DFT results

* LiPt2Te3 in P-3m1: r2SCAN+rVV10 crystallographic density Dx 8.74 g/cm³, formation energy with respect to competing phases 55 meV/atom, cohesive energy 4.10 eV per atom
* Ba3Ge4Ta6O26 in P-62m: DFT (r2SCAN) crystallographic density Dx 6.46 g/cm³, formation energy with respect to competing phases 15 meV/atom, cohesive energy 6.49 eV per atom
* Fe2Pd6Cu in Fmmm: DFT (r2SCAN) crystallographic density Dx 10.63 g/cm³, formation energy with respect to competing phases -3 meV/atom, cohesive energy 4.36 eV per atom, density of states at the Fermi level 0.55 per eV per atom
* beta-germanium disulphide: r2SCAN+rVV10 crystallographic density Dx 2.93 g/cm³, formation energy with respect to competing phases 8 meV/atom, cohesive energy 3.80 eV per atom; vs experimental value: density = 2.935 g/cm³ (α (high-temperature form)); GeS2 (phase not stated): cohesive energy = 3.63 eV per atom (heats of formation)
* InSb2Se4 in R-3m: r2SCAN+rVV10 crystallographic density Dx 6.07 g/cm³, formation energy with respect to competing phases 90 meV/atom, cohesive energy 3.05 eV per atom, density of states at the Fermi level 0.76 per eV per atom
* K2NiF4-type dicalcium germanate in I4/mmm: r2SCAN+rVV10 crystallographic density Dx 4.46 g/cm³, formation energy with respect to competing phases 71 meV/atom, cohesive energy 5.62 eV per atom; vs experimental value: density = 4.42 g/cm³ (K2NiF4 type, 298 K, X-ray density, X-ray powder diffraction)
* Y3SbO7 in Cmcm: DFT (r2SCAN) crystallographic density Dx 5.72 g/cm³, formation energy with respect to competing phases -53 meV/atom, cohesive energy 6.41 eV per atom
* Ti4C3 in C2/m: DFT (r2SCAN) crystallographic density Dx 4.68 g/cm³, formation energy with respect to competing phases 116 meV/atom, cohesive energy 6.77 eV per atom, density of states at the Fermi level 0.37 per eV per atom
* Zr2I3Cl3 in Amm2: r2SCAN+rVV10 crystallographic density Dx 4.10 g/cm³, formation energy with respect to competing phases 22 meV/atom, cohesive energy 4.10 eV per atom
* Sc2Se in Pnma: DFT (r2SCAN) crystallographic density Dx 4.56 g/cm³, formation energy with respect to competing phases 89 meV/atom, cohesive energy 4.66 eV per atom, density of states at the Fermi level 0.84 per eV per atom
* Pt6Cu2Al in P42/mnm: DFT (r2SCAN) crystallographic density Dx 17.22 g/cm³, formation energy with respect to competing phases 3 meV/atom, cohesive energy 5.47 eV per atom, density of states at the Fermi level 0.50 per eV per atom
* Sr2LaTa3O11 in Imm2: DFT (r2SCAN) crystallographic density Dx 7.21 g/cm³, formation energy with respect to competing phases 12 meV/atom, cohesive energy 7.05 eV per atom